DFT results

TASK gives the (110) surface of MgMnRhPt [F-43m] (8.6 Å film) a work function of 3.9 eV.
PBEsol predicts that the (001) face of MnCu₄Se₄ [#121] (5.6 Å film) has a work function of 4.4 eV.
rMS-RPBEl predicts that the (010) surface of BaPt2GeBi [P21/m] (9.3 Å film) has a work function of 3.3 eV.
HSEsol gives the (11-20) face of CuAg₃ [#187] (8.4 Å film) a work function of 4.1 eV.